According to ωB97M-V//ωB97X-D3(BJ), gaseous Pt(OH) (name: hydroxoplatinum) has a Pt 5d share of the extra electron's orbital in the relaxed anion of 71 %, a O 2p share of the extra electron's orbital in the relaxed anion of 15 %, a Pt 6s share of the extra electron's orbital in the relaxed anion of 11 % and a root-mean-square radius of the extra electron's orbital in the relaxed anion of 1.4 Å.